gaseous HSCH2CH2S
functional: ωB97M-V//ωB97X-D3(BJ)
remark: not checked against measurements
adiabatic electron affinity: 2.29 eV